[rev-vdW-DF2] CHCHCHCH/Mo(110): shortest adsorbate-to-substrate C–Mo bond distance = 2.19 Å, shortest adsorbate-to-substrate H–Mo bond distance = 2.09 Å, longest carbon-hydrogen bond length in the adsorbate = 1.14 Å, longest carbon-carbon bond length in the adsorbate = 1.47 Å
[rev-vdW-DF2] MeCHO adsorbed on bare β-Mo2N(001), coverage 0.69 per nm², intact (remark: the surface is metastable, as it has a lower form): shortest C(adsorbate)-Mo(surface) bond length = 2.23 Å